BaO4PuRb in I4mm by HSE06 => computed band-gap energy 2.75 eV